Computed values

crystal  symmetry  theory  heat of formation [eV per atom]
Zr₂Nb₂Fe₄AsP₃  Pm  DFT (PBEsol)  -1.0